1. amorphous InGaZnO4 (cooled at 3 K/ps), O atom (bonded to 1 In and 2 Ga; 1.71 Å from the defect) at interstitial H (charge +1; as a hydroxyl; nearest metals Zn at 2.4 Å, Zn at 2.4 Å, In at 2.5 Å, Ga at 2.6 Å and Ga at 2.9 Å): HSE06 on r2SCAN geometries (remark: such values missed their lab check; a learned potential made the glass; includes a lasting rearrangement of the glass) NQCC C_Q for ¹⁷O 4.39 MHz